[vdW-DF-cx] Ti2HfNi (space group P4/mmm): density of states within about 0.2 eV of the Fermi level = 0.970 states/eV per atom, mean Fermi velocity = 2.681 10⁵ m/s
[r2SCAN meta-GGA] In₂GeBi₂ (space group C2/m, No. 12) (remark: doubtful): density of states within about 0.2 eV of the Fermi level = 0.363 states/eV per atom
[r2SCAN meta-GGA] Ga₄AlAs₂Bi₃ (space group Imm2, No. 44): density of states within about 0.2 eV of the Fermi level = 0.021 states/eV per atom
[rev-vdW-DF2+SOC] VCo (space group Pm-3m): density of states within about 0.2 eV of the Fermi level = 1.114 states/eV per atom, largest spin moment on one atom = 1.192 μB, largest orbital moment on one atom, in size = 0.040 μB
[r²SCAN+D3(BJ)-ATM] Zr₃W (space group Immm, No. 71): density of states within about 0.2 eV of the Fermi level = 0.977 states/eV per atom, mean Fermi velocity = 3.910 10⁵ m/s
[r2SCAN meta-GGA] TiNbAu (space group P4/nmm, No. 129), +0.8% axial strain in the [100] direction: density of states within about 0.2 eV of the Fermi level = 0.862 states/eV per atom, energy relative to the unstrained cell = 0.337 meV/atom, uniaxial stress, positive in tension = 0.968 GPa
[DFT (PBEsol)] NbMo4Si (space group Amm2), +2% uniaxial strain along [001]: density of states within about 0.2 eV of the Fermi level = 0.808 states/eV per atom, energy relative to the unstrained cell = 4.085 meV/atom, uniaxial stress, positive in tension = 4.365 GPa
[mBEEF] Nb₃Mo₃Al₂ (space group R32, No. 155), using the W₃Mo₃Al₂ cell parameters: density of states within about 0.2 eV of the Fermi level = 0.828 states/eV per atom
[DFT (PBEsol)] VP₄ (space group C2/m, No. 12): density of states within about 0.2 eV of the Fermi level = 0.335 states/eV per atom, shear modulus (Hill average) = 99.98 GPa, Young's modulus (Hill average) = 239.9 GPa, Drude plasma energy (mean over directions) = 3.770 eV, resistivity times mean free path, ρλ (mean over directions) = 17.78 10⁻¹⁶ Ω m², Poisson's ratio (Hill average) = 0.200
[optB86b-vdW] Ir5Al3 (space group Cmmm): density of states within about 0.2 eV of the Fermi level = 0.743 states/eV per atom
[DFT (PBEsol)] Cu₂Sn₃ (space group P3̄m1, No. 164): density of states within about 0.2 eV of the Fermi level = 0.397 states/eV per atom, Drude plasma energy (mean over directions) = 8.625 eV, Drude plasma energy (in the basal plane) = 8.064 eV, Drude plasma energy (along c) = 9.650 eV, resistivity times mean free path, ρλ (mean over directions) = 8.120 10⁻¹⁶ Ω m², resistivity times mean free path, ρλ (in the basal plane) = 9.185 10⁻¹⁶ Ω m²
[vdW-DF3-opt1] Y₂Ag (space group I4/mcm, No. 140): density of states within about 0.2 eV of the Fermi level = 1.874 states/eV per atom
[MS-PBEl] cubic LaH₂, +3% isotropic strain within the (110) plane: density of states within about 0.2 eV of the Fermi level = 0.319 states/eV per atom, mean Fermi velocity = 5.149 10⁵ m/s, energy relative to the unstrained cell = 10.62 meV/atom, mean in-plane stress, positive in tension = 3.716 GPa
[mBEEF] ScIrSn (space group F4̄3m, No. 216): density of states within about 0.2 eV of the Fermi level = 1.065 states/eV per atom, mean Fermi velocity = 3.502 10⁵ m/s
[OFR2] LaPtZn (space group P6̄m2, No. 187): density of states within about 0.2 eV of the Fermi level = 0.644 states/eV per atom, mean Fermi velocity = 4.657 10⁵ m/s
[HSE06+D3(BJ)] Sn₃STe₃Se₂ (space group P1, No. 1): density of states within about 0.2 eV of the Fermi level = 0.340 states/eV per atom
[vdW-DF3-opt2] HfNbO4 (space group I-4m2), at 16 GPa: density of states within about 0.2 eV of the Fermi level = 0.507 states/eV per atom
[WC] L12 MnPt₃ (space group Pm3̄m, No. 221), +0.8% isotropic strain within the (110) plane: density of states within about 0.2 eV of the Fermi level = 0.821 states/eV per atom, mean Fermi velocity = 4.057 10⁵ m/s, spin polarisation near the Fermi level = 24.13 %, largest spin moment on one atom = 3.796 μB; vs expt.: unstrained MnPt3 (Cu3Au type, Pm-3m): ordered moment 3.64 μB (for Mn, ordered state)
[DFT (PBEsol)] SrAu₅ (space group F4̄3m, No. 216) (remark: doubtful): density of states within about 0.2 eV of the Fermi level = 0.346 states/eV per atom
[r2SCAN meta-GGA] Ir₅Ni (space group P4/mmm, No. 123): density of states within about 0.2 eV of the Fermi level = 0.954 states/eV per atom
[PBEsol+SOC] ZrTaFeAl₃ (space group R3m, No. 160): density of states within about 0.2 eV of the Fermi level = 0.804 states/eV per atom, largest spin moment on one atom = 1.773 μB, largest orbital moment on one atom, in size = 0.111 μB
[DFT (PBEsol)] W₂Mo₃C₅ (space group P6̄m2, No. 187): density of states within about 0.2 eV of the Fermi level = 0.193 states/eV per atom, shear modulus (Hill average) = 279.7 GPa, Young's modulus (Hill average) = 676.3 GPa, elastic constant C11 = 699.1 GPa, elastic constant C12 = 218.7 GPa, elastic constant C13 = 183.5 GPa
[r2SCAN meta-GGA] CoAuSn₄ (space group P4/mmm, No. 123): density of states within about 0.2 eV of the Fermi level = 0.437 states/eV per atom, Drude plasma energy (mean over directions) = 4.939 eV, Drude plasma energy (in the basal plane) = 4.883 eV, Drude plasma energy (along c) = 5.049 eV, resistivity times mean free path, ρλ (mean over directions) = 15.36 10⁻¹⁶ Ω m², resistivity times mean free path, ρλ (in the basal plane) = 16.29 10⁻¹⁶ Ω m²
[WC] LaAuZn₂Ga (space group I4̄m2, No. 119): density of states within about 0.2 eV of the Fermi level = 0.715 states/eV per atom